DFT results

Q: What does MACE-MPA-0 (machine-learned potential) give for In2Al5 in R-3m (remark: without LO-TO splitting)?
A: The highest Γ-point phonon frequency is 264 cm^-1.

Q: What does SevenNet-l3i5 (machine-learned potential) give for CoNiB2 in Amm2 (remark: without LO-TO splitting)?
A: The highest Γ-point phonon frequency is 691 cm^-1.